Simulation summary

[GGA-PBEsol] InGaPSb (space group P3m1), Cd substituting for In, 1 in 9: density of states within about 0.4 eV of the Fermi level = 0.188 states/eV per atom